Crystal; Case; Method; Remark; Energy relative to 0.5 perovskite SrZrO3 + 0.5 perovskite SrHfO3 [meV per formula unit]
Hf-alloyed SrZrO₃ perovskite with 4 Hf on the Zr sublattice per 8 formula units; one special quasirandom structure, stress-free; DFT-PBEsol; not checked against measurements; 0.8